intermediate in the gas-phase ligand metathesis RhCl(PF₃)₂ + BH₃ → RhH(PF₃)₂ + BH₂Cl, singlet state, after bond formation but before bond cleavage by ωB97X-D3(BJ) => r_Rh–Cl (bond cleaved in the reaction) 2.34 angstrom, MBO of the Rh–Cl bond that breaks in the reaction 0.53, r_B–H (bond cleaved in the reaction) 1.36 angstrom, MBO of the B–H bond that breaks in the reaction 0.52, distance between the Rh and H atoms that become bonded in the reaction 1.72 angstrom, Mayer bond order (MBO) of the Rh–H bond created during the reaction 0.40
intermediate in the gas-phase ligand metathesis RhCl(CO)₂ + Zn(C₂H₅)₂ → Rh(C₂H₅)(CO)₂ + Zn(C₂H₅)Cl, singlet state, after bond formation but before bond cleavage by ωB97X-D3(BJ) => r_Rh–Cl (bond cleaved in the reaction) 2.40 angstrom, MBO of the Rh–Cl bond that breaks in the reaction 0.48, r_Zn–C (bond cleaved in the reaction) 2.40 angstrom, MBO of the Zn–C bond that breaks in the reaction 0.26, distance between the Rh and C atoms that become bonded in the reaction 2.13 angstrom, Mayer bond order (MBO) of the Rh–C bond created during the reaction 0.65
association complex formed by RhCl(PF₃)₂ and BH₃ in the gas phase before they exchange ligands to yield RhH(PF₃)₂ and BH₂Cl, S = 0 by ωB97X-D3(BJ) => r_Rh–Cl (bond cleaved in the reaction) 2.31 angstrom, MBO of the Rh–Cl bond that breaks in the reaction 0.81, r_B–H (bond cleaved in the reaction) 1.34 angstrom, MBO of the B–H bond that breaks in the reaction 0.60, distance between the Rh and H atoms that become bonded in the reaction 1.76 angstrom, Mayer bond order (MBO) of the Rh–H bond created during the reaction 0.37
transition state for the gas-phase abstraction reaction RhCl(CO)₂ + SiH₃ → Rh(CO)₂ + SiH₃Cl, doublet reaction channel by ωB97X-D3(BJ) => d(Rh–Cl) of the breaking bond 2.38 angstrom, Mayer bond index of the breaking Rh···Cl bond 0.50, Si-Cl distance (forming bond) 2.27 angstrom, Mayer bond order of the forming Si-Cl bond 0.72
Rh(CH₃)Cl₂···Al(CH₃)₂Cl product complex formed by gas-phase ligand exchange between RhCl₃ and Al(CH₃)₃, S = 0 by ωB97X-D3(BJ) => r_Rh–Cl (bond cleaved in the reaction) 4.09 angstrom, MBO of the Rh–Cl bond that breaks in the reaction 0.00, r_Al–C (bond cleaved in the reaction) 3.39 angstrom, MBO of the Al–C bond that breaks in the reaction 0.00, distance between the Rh and C atoms that become bonded in the reaction 1.99 angstrom, Mayer bond order (MBO) of the Rh–C bond created during the reaction 1.11
protolysis transition state (RhCl(CO)₂ + CH₃CH(CH₃)OH → Rh(CH₃CH(CH₃)O)(CO)₂ + HCl, gas phase), along the singlet reaction coordinate by ωB97X-D3(BJ) => d(Rh–Cl) of the breaking bond 3.59 angstrom, Mayer bond index of the breaking Rh···Cl bond 0.09, d(H–O) of the breaking bond 1.24 angstrom, Mayer bond index of the breaking H···O bond 0.37, Rh-O distance (forming bond) 2.02 angstrom, Mayer bond order of the forming Rh-O bond 0.47
the gas-phase protolysis Rh(CH2CHCH2)(CO)2 + HCl → RhCl(CO)2 + CH3CHCH2 by ωB97X-D3(BJ) => length of the newly formed Rh–Cl bond in the first product 2.24 angstrom, Mayer bond order of the new Rh-Cl bond in the first product 0.84, partial atomic charge (Hirshfeld) on Rh in product 1 0.27 e, H-C distance (new bond, second product) 1.10 angstrom, MBO of the newly formed H–C bond in product 2 0.96
RhCl(CO)₂ + Al(C₂H₅)₃ → Rh(C₂H₅)(CO)₂ + Al(C₂H₅)₂Cl (gas-phase ligand exchange) by ωB97X-D3(BJ) => distance between the Rh and Cl atoms of the reacting bond in the first reactant 2.24 angstrom, Mayer bond order (MBO) of the reactive Rh–Cl bond in the first reactant 0.84, first reactant's Hirshfeld charge on rhodium 0.27 e, d(Al–C) of the reacting bond in the second reactant 1.96 angstrom, Mayer bond order of the second reactant's reacting aluminum–carbon bond 1.03, net atomic charge of Al in the second reactant from Hirshfeld analysis 0.57 e
reactant complex of the gas-phase ligand exchange RhCl(CO)2 + Al(N(CH3)2)3 → Rh(N(CH3)2)(CO)2 + Al(N(CH3)2)2Cl, S = 0 by ωB97X-D3(BJ) => r_Rh–Cl (bond cleaved in the reaction) 2.32 angstrom, MBO of the Rh–Cl bond that breaks in the reaction 0.81, r_Al–N (bond cleaved in the reaction) 1.88 angstrom, MBO of the Al–N bond that breaks in the reaction 0.76, distance between the Rh and N atoms that become bonded in the reaction 2.14 angstrom, Mayer bond order (MBO) of the Rh–N bond created during the reaction 0.34
protolytic cleavage of a ligand from RhCl(CO)₂ by (CH₃)₃CNH₂ yielding Rh((CH₃)₃CNH)(CO)₂ and HCl in the gas phase by ωB97X-D3(BJ) => distance between the Rh and Cl atoms of the reacting bond in the first reactant 2.24 angstrom, Mayer bond order (MBO) of the reactive Rh–Cl bond in the first reactant 0.84, first reactant's Hirshfeld charge on rhodium 0.27 e, d(H–N) of the reacting bond in the second reactant 1.02 angstrom, Mayer bond order of the second reactant's reacting hydrogen–nitrogen bond 0.99
intermediate of the gas-phase ligand exchange RhCl(CO)2 + Al(N(CH3)2)3 → Rh(N(CH3)2)(CO)2 + Al(N(CH3)2)2Cl, singlet state, after bond formation but before bond cleavage by ωB97X-D3(BJ) => r_Rh–Cl (bond cleaved in the reaction) 2.40 angstrom, MBO of the Rh–Cl bond that breaks in the reaction 0.52, r_Al–N (bond cleaved in the reaction) 1.93 angstrom, MBO of the Al–N bond that breaks in the reaction 0.66, distance between the Rh and N atoms that become bonded in the reaction 2.09 angstrom, Mayer bond order (MBO) of the Rh–N bond created during the reaction 0.42
RhCl(PF₃)₂ + Zn(C₂H₅)₂ → Rh(C₂H₅)(PF₃)₂ + Zn(C₂H₅)Cl (gas-phase ligand exchange) by ωB97X-D3(BJ) => distance between the Rh and Cl atoms of the reacting bond in the first reactant 2.26 angstrom, Mayer bond order (MBO) of the reactive Rh–Cl bond in the first reactant 0.86, first reactant's Hirshfeld charge on rhodium 0.13 e, d(Zn–C) of the reacting bond in the second reactant 1.96 angstrom, Mayer bond order of the second reactant's reacting zinc–carbon bond 0.97, net atomic charge of Zn in the second reactant from Hirshfeld analysis 0.48 e
RhCl(PF₃)₂···Si₂H₆ precursor complex on the gas-phase silylation pathway to Rh(SiH₃)(PF₃)₂ + SiH₃Cl, S = 0 by ωB97X-D3(BJ) => r_Rh–Cl (bond cleaved in the reaction) 2.34 angstrom, MBO of the Rh–Cl bond that breaks in the reaction 0.82, breaking Si–Si bond length 2.82 angstrom, MBO of the breaking Si–Si bond 0.20, distance between the Rh and Si atoms that become bonded in the reaction 2.32 angstrom, Mayer bond order (MBO) of the Rh–Si bond created during the reaction 0.91
gaseous RhCl2(NH2)⁺, doublet, cation of: amidodichlororhodium by ωB97X-D3(BJ) => Rh(center)–Cl(ligand) distance 2.112 angstrom, distance between Rh and N 1.761 angstrom, ∠Cl–Rh–Cl 132 degrees, chlorine–rhodium–nitrogen angle 114 degrees
the transition state of the gas-phase silylation RhCl(PF3)2 + SiH4 → Rh(SiH3)(PF3)2 + HCl, singlet path by ωB97X-D3(BJ) => d(Rh–Cl) of the breaking bond 2.43 angstrom, Mayer bond index of the breaking Rh···Cl bond 0.54, d(H–Si) of the breaking bond 2.01 angstrom, Mayer bond index of the breaking H···Si bond 0.21, Rh-Si distance (forming bond) 2.45 angstrom, Mayer bond order of the forming Rh-Si bond 0.71
exit-channel complex of the gas-phase RhCl₃ + SiH₃ → RhCl₂ + SiH₃Cl abstraction, multiplicity: doublet by ωB97X-D3(BJ) => r_Rh–Cl (bond cleaved in the reaction) 2.48 angstrom, MBO of the Rh–Cl bond that breaks in the reaction 0.38, distance between the Si and Cl atoms that become bonded in the reaction 2.09 angstrom, Mayer bond order (MBO) of the Si–Cl bond created during the reaction 0.98
activated complex in the gas-phase abstraction reaction of RhCl₃ with atomic hydrogen that yields RhCl₂ and HCl, doublet reaction channel by ωB97X-D3(BJ) => d(Rh–Cl) of the breaking bond 2.29 angstrom, Mayer bond index of the breaking Rh···Cl bond 0.74, H-Cl distance (forming bond) 1.64 angstrom, Mayer bond order of the forming H-Cl bond 0.38
gaseous RhCl(OH), name: chloro(hydroxo)rhodium by ωB97X-D3(BJ) => distance between Rh and Cl 2.211 angstrom, distance between Rh and O 1.867 angstrom, chlorine–rhodium–oxygen angle 176 degrees
the gas-phase ligand exchange RhCl3 + AlI3 → RhCl2I + AlClI2 by ωB97X-D3(BJ) (remark: a ground state's spin is unsure) => distance between the Rh and Cl atoms of the reacting bond in the first reactant 2.16 angstrom, Mayer bond order (MBO) of the reactive Rh–Cl bond in the first reactant 1.09, first reactant's Hirshfeld charge on rhodium 0.47 e
intermediate in the gas-phase ligand metathesis RhCl₃ + AlI₃ → RhCl₂I + AlClI₂, singlet state, after bond formation but before bond cleavage by ωB97X-D3(BJ) => r_Rh–Cl (bond cleaved in the reaction) 2.48 angstrom, MBO of the Rh–Cl bond that breaks in the reaction 0.48, r_Al–I (bond cleaved in the reaction) 2.58 angstrom, MBO of the Al–I bond that breaks in the reaction 0.65, distance between the Rh and I atoms that become bonded in the reaction 2.51 angstrom, Mayer bond order (MBO) of the Rh–I bond created during the reaction 1.00
association complex formed by RhCl(CO)₂ and AlH(CH₃)₂ in the gas phase before they exchange ligands to yield RhH(CO)₂ and Al(CH₃)₂Cl, S = 0 by ωB97X-D3(BJ) => r_Rh–Cl (bond cleaved in the reaction) 2.40 angstrom, MBO of the Rh–Cl bond that breaks in the reaction 0.49, r_Al–H (bond cleaved in the reaction) 1.59 angstrom, MBO of the Al–H bond that breaks in the reaction 0.90, distance between the Rh and H atoms that become bonded in the reaction 3.03 angstrom, Mayer bond order (MBO) of the Rh–H bond created during the reaction 0.04
RhF₆ + AlCl₃ → RhClF₅ + AlCl₂F (gas-phase ligand exchange) by ωB97X-D3(BJ) => length of the newly formed Rh–Cl bond in the first product 2.37 angstrom, Mayer bond order of the new Rh-Cl bond in the first product 0.64, partial atomic charge (Hirshfeld) on Rh in product 1 0.86 e, Al-F distance (new bond, second product) 1.64 angstrom, MBO of the newly formed Al–F bond in product 2 1.15, Hirshfeld charge of the aluminum atom in the second product 0.64 e
protolytic elimination of HCl from RhCl(PF₃)₂ + HI to form RhI(PF₃)₂ in the gas phase by ωB97X-D3(BJ) => distance between the Rh and Cl atoms of the reacting bond in the first reactant 2.26 angstrom, Mayer bond order (MBO) of the reactive Rh–Cl bond in the first reactant 0.86, first reactant's Hirshfeld charge on rhodium 0.13 e, d(H–I) of the reacting bond in the second reactant 1.61 angstrom, Mayer bond order of the second reactant's reacting hydrogen–iodine bond 0.99
the reactant complex of the gas-phase protolysis RhCl(PF3)2 + N2H4 → Rh(NH2NH)(PF3)2 + HCl, singlet by ωB97X-D3(BJ) => r_Rh–Cl (bond cleaved in the reaction) 2.34 angstrom, MBO of the Rh–Cl bond that breaks in the reaction 0.71, r_H–N (bond cleaved in the reaction) 1.02 angstrom, MBO of the H–N bond that breaks in the reaction 0.97, distance between the Rh and N atoms that become bonded in the reaction 2.15 angstrom, Mayer bond order (MBO) of the Rh–N bond created during the reaction 0.48
gaseous RhCl(NH2), name: amidochlororhodium by ωB97X-D3(BJ) (remark: a ground state's spin is unsure) => distance between Rh and Cl 2.215 angstrom, distance between Rh and N 1.848 angstrom, chlorine–rhodium–nitrogen angle 128 degrees
the gas-phase abstraction RhCl3 + SiH3 → RhCl2 + SiH3Cl by ωB97X-D3(BJ) (remark: a ground state's spin is unsure) => distance between the Rh and Cl atoms of the reacting bond in the first reactant 2.16 angstrom, Mayer bond order (MBO) of the reactive Rh–Cl bond in the first reactant 1.09, first reactant's Hirshfeld charge on rhodium 0.47 e
gaseous RhCl2Br⁻, quartet, anion of: bromodichlororhodium by ωB97X-D3(BJ) (remark: a ground state's spin is unsure) => Rh(center)–Cl(ligand) distance 2.338 angstrom, distance between Rh and Br 2.472 angstrom, bromine–rhodium–chlorine angle 120 degrees, ∠Cl–Rh–Cl 121 degrees
gaseous RhCl2Br, name: bromodichlororhodium by ωB97X-D3(BJ) (remark: a ground state's spin is unsure) => Rh(center)–Cl(ligand) distance 2.157 angstrom, distance between Rh and Br 2.289 angstrom, bromine–rhodium–chlorine angle 102 degrees, ∠Cl–Rh–Cl 106 degrees
gas-phase ligand exchange Rh(C2H4)2Cp + AlCl3 → Rh(C2H4)2Cl + AlCpCl2 by ωB97X-D3(BJ) => length of the newly formed Rh–Cl bond in the first product 2.27 angstrom, Mayer bond order of the new Rh-Cl bond in the first product 0.83, partial atomic charge (Hirshfeld) on Rh in product 1 0.38 e, Al-C distance (new bond, second product) 2.19 angstrom, MBO of the newly formed Al–C bond in product 2 2.18, Hirshfeld charge of the aluminum atom in the second product 0.46 e
exit-channel complex of the gas-phase RhCl₃ + SiCl₃ → RhCl₂ + SiCl₄ abstraction, multiplicity: doublet by ωB97X-D3(BJ) => r_Rh–Cl (bond cleaved in the reaction) 2.52 angstrom, MBO of the Rh–Cl bond that breaks in the reaction 0.33, distance between the Si and Cl atoms that become bonded in the reaction 2.05 angstrom, Mayer bond order (MBO) of the Si–Cl bond created during the reaction 1.09